DFT results

SnTiBr6 (Fm-3m) by LDA -> heat of formation -1.2 eV/atom
tetragonal RhCo₃Al₄ (No. 123) by r2SCAN -> length of lattice vector a 2.867 angstrom, unit cell dimension c 11.44 angstrom, calculated density 6.845 g/cm^3, average nearest-neighbor distance 2.469 angstrom, shortest bond length from Rh to its first coordination sphere 2.548 angstrom, longest Rh bond length in the first coordination shell 2.926 angstrom